Calculated properties

Q: What does r2SCAN give for the (11-1) face of barium manganese oxide Ba2Mn2O5 [C2] (remark: may be polar)?
A: The E_surf is 0.99 J m-2.

As measured, FeF3 (R-3c) has a saturation magnetisation of 0.004 T (300 K). As measured, FeF3 (pyrochlore, Fd-3m) has an ordered moment of 3.32 μB (for Fe, neutron diffraction).
Q: What does r2SCAN+U give for FeF3 (iron(III) fluoride) [P21/m]?
A: The maximum local magnetic moment is 4.09 μ_B, the Js is 0.00 T and the energy by which FM order is favored over the best competing order is -126 meV per magnetic atom.

Q: What does DD-r2SCANH with spin-orbit coupling give for the barium scandium aluminum telluride BaScAlTe4 [I-4]?
A: The theoretical bandgap energy is 2.37 eV.

Q: What does r2SCAN give for the manganese zinc arsenide MnZn2As2 [P-3m1]?
A: The K0 is 73 GPa.

Task: estimate the r2SCAN result for BaRh2Ge2As4 [I4/mcm].
Answer: net magnetization 0.00 Bohr magnetons per atom

Q: What does r2SCAN+rVV10 give for the palladium telluride PdTe4 [C2/m]?
A: The E_form is -0.16 eV atom⁻¹.

Q: What does r2SCAN+DMFT at 600 K with U = 9.2 eV and a fixed double counting, paramagnetic give for L21 Mn2TiSi (u: 9.2, double counting: fixed, bands: r2scan, kelvin: 600)?
A: The paramagnetic DMFT band gap is 0.0 eV, the largest screened local moment along one axis from paramagnetic DMFT is 0.80 μ_B and the maximum instantaneous local moment along a single axis (DMFT) is 2.03 μ_B.

Q: What does DD-r2SCANH with spin-orbit coupling give for CuMgCdInSe4 [Pc]?
A: The offset of the lowest direct gap above the band gap computed with DD-r²SCANH is 0.00 eV.

Q: What does r2SCAN give for WMn3 [Cmcm]?
A: The net magnetization is 0.41 Bohr magnetons per atom.

Q: What does r2SCAN give for LaGe3N5 [P212121]?
A: The cell volume per atom is 13.5 Å3/atom.

Task: estimate the r2SCAN+U result for the copper nickel chloride Cu2NiCl6 [C2/m].
Answer: K0 19 GPa

Q: What does r2SCAN give for the titanium iron antimonide Ti2Fe3Sb [P-3m1]?
A: The K0 is 99 GPa.

Q: What does r2SCAN give for the bismuth gold oxide BiAuO2 [C2/m]?
A: The crystallographic density Dx is 10.58 g/cm³, the ΔE vs. competing phases is 98 meV/atom and the atomization energy per atom is 3.62 eV atom⁻¹.

Task: estimate the G0W0 from HSE06 with spin-orbit coupling result for the palladium silver sulfide PdAg2S [Cmcm].
Answer: E_inv (G0W0, negative for inverted bands) -0.48 eV, G0W0 class margin 0.48 eV and lasting inversion energy E_inv at the G_0W_0 level -0.48 eV

Q: What does r2SCAN give for the calcium hafnium arsenide Ca4HfAs4 [P-421c]?
A: The crystallographic density Dx is 4.26 g/cm³, the ΔE vs. competing phases is 119 meV/atom and the atomization energy per atom is 4.16 eV atom⁻¹.

Task: estimate the r2SCAN+DMFT at 600 K result for AlVO(BO3) [Pnma].
Answer: DMFT magnetic-ion character of the band-edge states (lesser of the two edge values, 0 if there is no gap or a broad band defines it) 20 %

Q: What does HSE06 give for the magnesium rhodium oxide Mg3RhO6 [Ia-3]?
A: The theoretical min. direct gap is 1.31 eV.

Q: What does HSE06 give for the sodium lithium magnesium sulfide NaLiMgS2 [P3m1]?
A: The theoretical min. direct gap is 3.98 eV.

Task: estimate the PBEsol+DMFT at 600 K with a fixed double counting result for the titanium cobalt nickel carbide Ti5Co2NiC5 [Pmma] (double counting: fixed, bands: pbesol, kelvin: 600).
Answer: DMFT magnetic-ion character of the band-edge states (lesser of the two edge values, 0 if there is no gap or a broad band defines it) 0.00 %

Q: What does r2SCAN give for the yttrium gold fluoride YAuF6 [P42/m]?
A: The E_form is -2.77 eV atom⁻¹.

Task: estimate the r2SCAN+DMFT at 600 K with a fixed double counting, paramagnetic result for Co2Rh [P63/mmc].
Answer: paramagnetic DMFT band gap 0.0 eV, maximum instantaneous local moment along a single axis (DMFT) 1.61 μ_B and largest screened local moment along one axis from paramagnetic DMFT 0.76 μ_B

Q: What does r2SCAN give for spinel copper thiochromite?
A: The E_form is -0.89 eV atom⁻¹.

Task: estimate the r2SCAN result for SiB20P20 [I-4m2].
Answer: crystallographic density Dx 2.96 g/cm³, ΔE vs. competing phases 13 meV/atom and atomization energy per atom 5.25 eV atom⁻¹

Task: estimate the r2SCAN+rVV10 result for Cu4O4TeS [P4/mmm].
Answer: E_form -0.48 eV atom⁻¹

Q: What does r2SCAN+U give for ordered Sr3Zr0.5Ti1.5TcO9 [I4]?
A: The E_form is -3.18 eV atom⁻¹.

Q: What does r2SCAN+rVV10 give for Sb2SiS5 [P-1]?
A: The crystallographic density Dx is 3.31 g/cm³ and the atomization energy per atom is 3.67 eV atom⁻¹.

Q: What does r2SCAN+rVV10 give for the strontium mercury sulfide SrHgS2 [R-3m]?
A: The E_form is -1.27 eV atom⁻¹.

Q: What does HSE06 give for Be2AlCN [P3m1]?
A: The theoretical min. direct gap is 4.47 eV.

Q: What does r2SCAN give for GaSb3O6 [P-1]?
A: The net magnetization is 0.00 Bohr magnetons per atom.

Q: What does r2SCAN give for the cobalt indium nitride Co6InN3 [Pmm2] (remark: the magnetic order is undecided)?
A: The net magnetization is 1.05 Bohr magnetons per atom.

Q: What does r2SCAN+U give for the manganese niobium oxide MnNbO3 [P-1]?
A: The cell volume per atom is 11.8 Å3/atom.

Q: What does HSE06 give for MnFeGa2Rh4O12 [P-6m2]?
A: The net magnetization is 0.00 Bohr magnetons per atom.